Simulation summary

amorphous gallium-zinc oxide (2:1 Ga:Zn), O vacancy holding one H (charge +1) | r²SCAN (remark: not checked against measurements; a learned potential made the glass; with the core hole its sign may differ; some sites include a lasting rearrangement of the glass) | 1σ spread over 25 sites of the initial-state O 1s core-level shift, site-averaged over O atoms within 4 Å of the defect, relative to those atoms without the defect 0.15 eV
amorphous Ga2O3, O vacancy holding two H (charge +2) | r²SCAN (remark: not checked against measurements; a learned potential made the glass; with the core hole its sign may differ) | scatter (1σ) of the initial-state O 1s binding-energy shift among 8 sites, each averaged over the non-hydroxyl O within 4 Å of the defect, relative to the same atoms without it 0.05 eV